Calculated properties

DFT-LDA run on h-BN-like Zn0.67Mg0.33O with 4.17% La and 2.08% compensating vacancies on the cation sublattice, constrained to be planar, stress-free, one quasi-random Zn29Mg16La2O48 cell (remark: not checked against measurements) finished: a-axis lattice constant = 3.436 angstrom, unit-cell parameter c = 4.349 angstrom
DFT (PBEsol) run on Σ9(221)[1-10] STGB in CsCl-type NiAl with Co substituted for Al, 1.35 solute atoms per nm² (remark: a lower structure may exist) finished: Co dopant magnetic moment = 1.21 Bohr magnetons
harmonic transition-state theory on r2SCAN+rVV10//rev-vdW-DF2 run on the reaction Ni(tmeda)Cl2* + AlH(CH3)2* → Ni(tmeda)Cl* + AlH(CH3)2Cl* on Al-terminated Ni2Al3(10-11), tmeda: tetramethylethylenediamine (remark: the same calculation in rev-vdW-DF2 missed its lab check on barriers; a lower path, on which other bonds change too, may exist; a much lower path may exist) finished: log10 of the forward rate coefficient in s⁻¹ per surface site at 200 °C, for unit coverages of the reactants = -0.2, log10 of the forward rate coefficient in s⁻¹ per surface site at 300 °C, for unit coverages of the reactants = 2.1, log10 of the forward rate coefficient in s⁻¹ per surface site at 400 °C, for unit coverages of the reactants = 3.7, log10 of the reverse rate constant in s⁻¹ at 300 °C, per site at unit coverages = -2.2
LAK on r2SCAN+rVV10 geometries run on Ru-doped 2H-WSe2 (P63/mmc) with 4.17% of W sites substituted (6.7×10²⁰ cm⁻³), bulk layered crystal, periodic array of neutral dopants, at the undoped r2SCAN+rVV10 lattice, site symmetry mm2, no spin-orbit coupling (remark: not checked against measurements; another form is close in energy, and other methods may prefer it) finished: valence band edge shift due to doping (lowest split component) = -0.112 eV, spectral weight carried by the lowest component of the split valence band maximum = 80 %, change in energy with doping of the next-to-lowest level arising from valence band edge splitting = 0.304 eV, spectral weight carried by the second-lowest component of the split valence band maximum = 14 %
LAK on r2SCAN geometries run on amorphous indium gallium zinc oxide with an atomic ratio of In:Ga:Zn = 1:4:1, Ga atom (bonded to 4 O; 3.84 Å from the defect) at an O vacancy (charge 0; the missing O was bonded to 2 Ga and 1 Zn; nearest metals Zn at 1.3 Å, Ga at 1.5 Å, Ga at 2.9 Å, Ga at 3.2 Å and Ga at 3.3 Å) (remark: such values missed their lab check; a learned potential made the glass; the sign means little, as η is near 1) finished: ⁷¹Ga C_Q = 12.1 MHz
DFT (r2SCAN) run on amorphous ternary oxide containing indium and gallium in a mole ratio of 1 to 1, O atom (bonded to 1 In and 2 Ga; to 3 Ga without the defect; 3.94 Å from the defect) at an O vacancy holding one H (charge -1; as H on metal; the missing O was bonded to 1 In and 2 Ga; nearest metals Ga at 1.7 Å, In at 2.0 Å, Ga at 3.0 Å, Ga at 3.5 Å and Ga at 3.5 Å) (remark: such values missed their lab check; a learned potential made the glass; it may ionize in a larger cell; metals trap two of the electrons, and in HSE06 such forms are almost never as stable as charge +1; includes a lasting rearrangement of the glass) finished: nuclear quadrupole coupling constant C_Q of ¹⁷O = 3.99 MHz, electric-field-gradient (EFG) asymmetry η = 0.74
r2SCAN with HSE06 band edges run on hexagonal La2O3, Pt_La (remark: spin-orbit coupling matters here, and is left out; less sure for a partly filled d or f shell; r2SCAN misplaces the host's 4f levels; the carriers may be the host's own; a charge may not be stable; the host's gap may be too narrow) finished: (5+/4+) thermodynamic transition level above the valence band edge = 0.55 eV, (5+/4+) thermodynamic transition level below the conduction band edge = 4.74 eV
r2SCAN with HSE06 band edges run on YAG (Al5Y3O12) (space group #230), Co_Y (remark: such peaks were too low in GaN; this method missed its lab check on levels) finished: PL peak position for radiative electron capture by the 0 charge state = 3.12 eV
r2SCAN+rVV10 run on a-SiO2 (4.1 F/nm²), etch step (*O)2SiF2 + CF3(g) → (*O)SiF2• + *OCF3 (CF3• breaking the Si-O back bond, from the O side), at a site with one Si that starts bonded to F at 1.56, F at 1.58, O at 1.60 and O at 1.61 Å, whose 1.61 Å bond breaks, 1.45 nm² cell (remark: one patch of a glass that a learned potential made; one site of one small amorphous model; the surface is metastable, as it has a lower form; charges from the smooth valence density) finished: total QTAIM charge of the gas-derived atoms at the transition state = 0.34 e, total Bader charge of the gas-derived atoms in the adsorbed product state = 0.57 e
DFT (r2SCAN) run on amorphous indium gallium zinc oxide with an atomic ratio of In:Ga:Zn = 1:3:2, Zn atom (bonded to 5 O at 1.97 to 2.27 Å), defect-free, quenched sample 6 (remark: such values missed their lab check; a learned potential made the glass) finished: ⁶⁷Zn quadrupole coupling constant (C_Q) = 22.6 MHz, electric-field-gradient (EFG) asymmetry η = 0.26
PBEsol ΔSCF on r2SCAN geometries run on GaAs, As_Ga-B_Ga pair, charge 0, atom: As with 4 As at 2.53 to 2.67 Å, part of the defect (remark: such values missed their lab check; one k-point can split like atoms by about 0.3 eV; less sure, as charge may have moved towards the hole) finished: As 3d core-level binding energy shift from the defect-free crystal = 0.71 eV
PBE0-D3(BJ)//ωB97X-D3(BJ) run on gas-phase oxygen transfer Ir(C2H4)(acac) + N2O → IrO(C2H4)(acac) + N2, acac: acetylacetonate (remark: the same calculation in ωB97M-V missed its lab check on transition metals' reaction enthalpies; strong spin-orbit coupling is left out) finished: reaction enthalpy ΔH_r (298 K) = -246.0 kJ/mol
LAK on r2SCAN geometries run on amorphous indium gallium zinc oxide with an atomic ratio of In:Ga:Zn = 5:1:3, In atom (bonded to 5 O; to 6 O without the defect; 3.15 Å from the defect) at interstitial H (charge +1; as a hydroxyl; nearest metals In at 2.5 Å, In at 2.6 Å, Zn at 2.6 Å, In at 2.7 Å and Zn at 2.7 Å) (remark: such values missed their lab check, which had only other elements; a learned potential made the glass) finished: QCC C_Q for In-115 = -98 MHz
DFT (r2SCAN) run on amorphous ternary oxide containing indium and gallium in a mole ratio of 2 to 1, In atom (bonded to 6 O at 2.07 to 2.65 Å), defect-free, quenched sample 5 (remark: such values missed their lab check, which had only other elements; a learned potential made the glass) finished: QCC C_Q for In-115 = 322 MHz, electric-field-gradient (EFG) asymmetry η = 0.37
DD-r2SCAN run on beta-Si3N4, Al_Si-Si_N pair, on the N site with 3 Si neighbours at a mean 1.74 Å, net spin 0 μB at charge 0 and 1 μB at charge -1, in a metastable form at charge 0 (remark: a lower electronic state was found; one charge is never the lowest (negative U); the pair isn't bound at some charges; such values missed their lab check) finished: reorganization energy in charge state 0, from the optimized geometry of charge state -1 = 1.25 eV, Huang–Rhys factor in charge state 0, starting from the geometry of charge state -1 = 25, effective mode energy in charge state 0, one-dimensional 0/-1 configuration coordinate = 44 meV, reorganization energy in charge state -1, from the optimized geometry of charge state 0 = 1.35 eV, Huang–Rhys factor in charge state -1, starting from the geometry of charge state 0 = 32, effective mode energy in charge state -1, one-dimensional 0/-1 configuration coordinate = 38 meV
PBEsol on r2SCAN geometries run on HfC (space group #225), Ca solute, rich limits set by the pure elements or spontaneous vacancies, ignoring other compounds (remark: the same calculation in r2SCAN missed its lab check; this route is in doubt) finished: equilibrium E_a for Hf-vacancy-assisted diffusion from the ground-state site, Hf-rich = 11.78 eV, C-rich equilibrium activation enthalpy of diffusion via V_Hf, with its most stable site as the zero of energy = 10.56 eV
r2SCAN-D4/SMD//B3LYP-D4 run on cleavage of the Si–Si bond in the Si cluster model Si(OH)3-SiF3 by aqueous OH⁻, 3 further explicit waters, etchant at 1 mol/L, associative path (remark: this method missed its lab check; in ωB97M-V/SMD it lies below a neighboring minimum, so is no barrier from that side) finished: ΔG(TS3, 2 H transfers) vs. separated reactants at 25 °C = -12.7 kJ/mol
HSE06 ΔSCF on r2SCAN+rVV10 geometries run on bare monoclinic HfO2(001), Si atom (bonded to 4 H, and to O and Hf of the surface) of intact adsorbed SiH4, coverage 0.95 per nm² (remark: its lab check passed, but had no case like this; the surface is metastable, as it has a lower form; at best metastable, as a reacted form is lower; a bond of the surface opens) finished: E_B(Si 2p3/2) (adsorbate-free surface E_vac = 0, calibrated to one experimental line) = 107.39 eV
harmonic transition-state theory on rev-vdW-DF2 run on reaction HI* → H* + I* on Ru(0001) precovered with 2.9 tmm per nm², 1.02 nm² cell, tmm: trimethylenemethane (remark: this method missed its lab check on clean surfaces' barriers) finished: log10 k_f(200 °C) in s⁻¹ = 10.1, log10 k_f(300 °C) in s⁻¹ = 10.3, log10 k_f(400 °C) in s⁻¹ = 10.5, log10 of the reverse rate constant in s⁻¹ at 300 °C, per site at unit coverages = -7.7
r2SCAN on r2SCAN+rVV10 geometries run on free-standing (001) slab of antipolar orthorhombic (Pbca) Hf0.5Zr0.5O2 with 6 cation layers, indexed on a 10.0 × 5.2 × 5.1 Å cell, Hf and Zr in alternate planes, with 2 × (O replaced by 2 F) on each face per 53 Å² cell (remark: not checked against measurements) finished: surface energy γ (mean of both faces, relative to the crystal and free HF and H2O at 0 K) = -0.05 J/m2, energy with respect to the bulk monoclinic (P21/c) phase and isolated HF and H2O molecules at 0 K = 28.8 meV per cation, total energy of the corresponding bulk phase relative to the bulk m-phase (P21/c) = 41.3 meV per cation, size of the vacuum-level shift from one face to the other = 0.01 eV
LC-ωPBE run on trivalent Ge center back-bonded to two Ge atoms and one O atom near the Ge(001)/Al2O3 interface, 0.3 Å into the Ge from interface 2, the lower (001) face of Ge against Al2O3, total charge 0, reaction: Ge• + H2 → Ge-H + H (remark: one path at one site in one model; an end point may not be fully relaxed; not checked against measurements) finished: reaction energy at infinite separation of reactants and products = 1.35 eV
RPBE ΔSCF on r2SCAN+rVV10 geometries run on pristine Pt(111), Al atom (in C4H10AlO; bonded to O and C, and to 2 Pt of the surface) of the adsorbed product of the step AlMe2(OiPr) → AlMe(OiPr)* + Me*, coverage 0.94 per nm² (remark: its lab check passed, but had no case like this; the program warned about the relaxation's electronic state; its calibration, in a metal, may not carry over; the product may have lower forms) finished: E_B(Al 2p3/2) (E_F = 0, calibrated to one experimental line) = 72.48 eV
HSE06 on r2SCAN geometries run on InGaZnO4 quenched into the amorphous state at 3 K ps⁻¹, Ga atom (neighbours O at 1.87, 1.91, 1.92 and 1.99 Å; H at 1.80 Å; nearest metal Zn at 2.84 Å; 1.8 Å from the defect) at interstitial H (charge -1; as H on metal; nearest metals Ga at 1.8 Å, In at 1.9 Å, Ga at 2.6 Å, In at 2.8 Å and Zn at 3.5 Å) (remark: such values missed their lab check; a learned potential made the glass; usually not the lowest form at this charge; includes a lasting rearrangement of the glass) finished: ⁷¹Ga C_Q = 12.2 MHz, electric-field-gradient (EFG) asymmetry η = 0.77
ωB97M-V without VV10//ωB97X-D3(BJ) run on gaseous PdCpH, name: (cyclopentadienyl)hydridopalladium finished: magnitude of the dipole moment = 1.18 D